Compound & Symmetry & Functional & V/N [Å³/atom] \\
\hline
ScPd3B & Pm-3m & r²SCAN & 14.8 \\